{"compound": "amorphous MoO3, OH coverage 4.1 nm⁻² (native MoOx model)", "system": "H2 adsorbed on a full inhibitor layer of acetic acid (bound by AcOH + OH* → C2H3O2* + H2O; 4.1 per nm²), A = 1.46 nm² per cell", "method": "HSE06-D3(BJ)//r2SCAN+rVV10", "remark": "r2SCAN+rVV10 missed its lab check on layers' densities and losses; one patch of a glass that a learned potential made; the reference surface relaxed to a lower form", "molecular ΔE_ads (negative for binding) [eV]": -0.08}
{"compound": "amorphous TiO2 with 4.1 OH per nm², carrying the product of Ru(acac)2(CO)2 → Ru(acac)2(CO)* + CO", "system": "reaction Ru(acac)2(CO)* + H2 → RuH(acac)(CO)* + Hacac, 1.46 nm² surface unit cell, gas-phase pressure of 10 Pa", "method": "transition-state theory on r2SCAN+rVV10", "remark": "not checked against measurements; one patch of a glass that a learned potential made", "base-10 logarithm of the per-site net rate in s⁻¹ at 150 °C, assuming no competing reactions": -9.4, "base-10 logarithm of the per-site net rate in s⁻¹ at 250 °C, assuming no competing reactions": -7.2, "base-10 logarithm of the per-site net rate in s⁻¹ at 350 °C, assuming no competing reactions": -5.8, "base-10 logarithm of the per-site net rate in s⁻¹ at 450 °C, assuming no competing reactions": -4.7}
{"compound": "a-HfO2 (F coverage: 6.7 nm⁻²)", "system": "reaction F* + HfCl4 → Cl* + HfFCl3, A = 1.19 nm² per cell", "method": "rev-vdW-DF2//r2SCAN+rVV10", "remark": "r2SCAN+rVV10 missed its lab check on barriers; one patch of a glass that a learned potential made; the saddle may be that of another motion; the slab has a lower form", "ΔETS (vs. separated reactants) [eV]": -0.83}
{"compound": "clean (110) facet of W", "system": "W(CO)6 adsorbed on a full inhibitor layer of butanethiol (bound by BuSH → C4H9S* + ½ H2; 6.1 per nm²), A = 1.48 nm² per cell", "method": "rev-vdW-DF2//r2SCAN+rVV10", "remark": "not checked against measurements", "molecular ΔE_ads (negative for binding) [eV]": -0.28}
{"compound": "bare tetragonal W2N(001), β-Mo2N-type", "system": "tricarbonyl(trimethylenemethane)ruthenium adsorbed, A = 1.46 nm² per cell", "method": "r2SCAN+rVV10", "remark": "the adsorbed molecule has a nearly broken bond; the slab has a lower form", "d_min(C_molecule–W_surface) [Å]": 2.13, "d_min(O_molecule–W_surface) [Å]": 2.09, "d_min(Ru_molecule–N_surface) [Å]": 2.44, "maximum Ru-C bond elongation upon adsorption [%]": 73, "Bader net charge of the adsorbate [e]": -2.90}
{"compound": "clean (0001) facet of Co", "system": "reaction CoCp2 → C10H9Co* + H* (by C-H scission; CoCp2 = bis(cyclopentadienyl)cobalt) at a full inhibitor layer of butanethiol (bound by BuSH → C4H9S* + ½ H2; 6.1 per nm²), 1.47 nm² surface unit cell, gas-phase pressure of 10 Pa", "method": "transition-state theory on r2SCAN+rVV10", "remark": "not checked against measurements; a surface atom is drawn up, over an unknown barrier; from a constrained structure, not a true saddle; its electronic state is in doubt; with estimated vibrations", "log10(A / s⁻¹) for the reaction from the adsorbed state at 250 °C": 11.2, "log10 of the forward rate constant from the adsorbed state (s⁻¹) at 250 °C": -41.4}
{"compound": "clean (0001) facet of Ru", "system": "tricarbonyl(trimethylenemethane)ruthenium adsorbed on a full inhibitor layer of acetone (bound by acetone → C3H5O* + ½ H2; 4.4 per nm²), less one molecule per cell,, A = 1.57 nm² per cell", "method": "transition-state theory on optB88-vdW//r2SCAN+rVV10", "remark": "not checked against measurements; it binds more strongly between the inhibitors; with estimated vibrations", "Arrhenius activation energy of molecular desorption at 250 °C [eV]": 0.84, "log10 k_des (k_des in s⁻¹) for desorption of the intact molecule at 150 °C": 7.5, "log10 k_des (k_des in s⁻¹) for desorption of the intact molecule at 250 °C": 9.5, "log10 k_des (k_des in s⁻¹) for desorption of the intact molecule at 350 °C": 10.7}
{"compound": "clean (111) facet of Cu", "system": "reaction Ru(PhEt)(Et-chd) → Ru(PhEt)* + Et-chd* (Ru(PhEt)(Et-chd) = (1-ethyl-1,4-cyclohexadiene)(ethylbenzene)ruthenium) at a full inhibitor layer of 3-hexyne (bound by hexyne → C6H9* + ½ H2; 2.7 per nm²), A = 1.48 nm² per cell", "method": "rev-vdW-DF2//r2SCAN+rVV10", "remark": "not checked against measurements; a surface atom is drawn up, over an unknown barrier; from a constrained structure, not a true saddle", "ΔETS (vs. separated reactants) [eV]": 3.18, "Ea from the adsorbed state [eV]": 3.79, "ΔE‡ shift of the TS level by the inhibitor (inhibited − uninhibited, best site on each) [eV]": 2.96}